DFT results

When VTaAlScO8 (I-4) is calculated with HSE (remark: doubtful: it includes the strain energy of another functional's geometry), the formation energy referenced to the I-4 phases of Sc2TaVO8 and Al2TaVO8 is 74.36 meV per atom.